| compound | space group | case | method | ¹¹B isotropic HFCC [MHz] | dipolar hyperfine coupling T of ¹¹B (A∥ = a_iso + 2T) [MHz] | boron-11 quadrupole coupling constant (QCC) [MHz] | local spin population from Voronoi analysis [electrons] |
|---|---|---|---|---|---|---|---|
| BN (boron nitride) | F-43m, cubic | C replacing N (C(N)), charge 0, spin 1/2, about C3v symmetry, nucleus: B with 1 C at 1.56 Å and 3 N at 1.56 to 1.59 Å, 1.56 Å from the atom with the most spin, mean of 3 alike | DD-PBE0 on HSE06 geometries | -8.84 | 2.69 | -1.35 | 0.007 |